[DFT-r2SCAN] Ti₆MoW₃Rh₂ (I4mm): calculated band gap = 0.00 eV
[DFT-PBEsol] Fr₂CdTe₂ (Ibam), point defect Sb_Te, substitution level 1/12: net spin moment of the cell = 1 μB, largest spin moment on one atom = 0.379 μB
[DFT-r2SCAN] MgCu₃Zn₂(10-10) surface (P6₃/mmc), 7.2 Å thick film: mean distance to the nearest neighbour = 2.473 Å, distance between the film's outermost nuclei = 5.798 Å, shortest distance between two atoms = 2.406 Å
[DFT-PBEsol] Hg₂Zn₄STe₅ (Cm), point defect Hg_Zn⁰ (site 4 of 4), 36-atom host supercell: calculated gap between filled and empty levels = 0.180 eV